DFT results

Task: estimate the r²SCAN+U result for double perovskite Ca2NiWO6.
Answer: magnetization M 0.00 Bohr magnetons per atom

Q: What does r2SCAN give for Sr2Ir3O8 (space group C2/m)?
A: The magnetization M is 0.00 Bohr magnetons per atom.

Task: estimate the r2SCAN result for MnTh2N3 (space group Immm, #71).
Answer: magnetization M 0.00 Bohr magnetons per atom

Task: estimate the r2SCAN result for Co2CuGe2 (space group P3m1, #156) (remark: the magnetic order is undecided).
Answer: magnetization M 0.00 Bohr magnetons per atom

Q: What does r²SCAN+rVV10 give for RbTbO2 (space group R-3m, #166) (remark: 4f moments left out)?
A: The magnetization M is 0.00 Bohr magnetons per atom.

Q: What does r²SCAN+rVV10 give for MgI2·2H2O (space group C2/m, #12)?
A: The magnetization M is 0.00 Bohr magnetons per atom.

Q: What does r2SCAN give for K2SrTa2O7 (space group I4/mmm)?
A: The magnetization M is 0.00 Bohr magnetons per atom.

Task: estimate the r²SCAN+rVV10 result for Li3TeSe3Cl (space group R3m, #160).
Answer: magnetization M 0.00 Bohr magnetons per atom

Q: What does r2SCAN give for YMn2GeC (space group Cmcm, #63)?
A: The magnetization M is 0.00 Bohr magnetons per atom.

Task: estimate the r2SCAN result for FeCo3Ni3 (space group R3m, #160).
Answer: magnetization M 1.48 Bohr magnetons per atom

Q: What does r2SCAN give for Cu2ZnSiS4 (space group Pc)?
A: The magnetization M is 0.00 Bohr magnetons per atom.

Q: What does r²SCAN+rVV10 give for Cu7S4 (space group Pnma)?
A: The magnetization M is 0.00 Bohr magnetons per atom.

Q: What does r2SCAN give for Zr8Bi (space group Cmcm)?
A: The magnetization M is 0.00 Bohr magnetons per atom.

Q: What does SCAN give for Al4CO4 (space group Cmc21, #36)?
A: The magnetization M is 0.00 Bohr magnetons per atom.

Q: What does r2SCAN give for Zr2Si (space group I4/mcm, #140)?
A: The magnetization M is 0.00 Bohr magnetons per atom.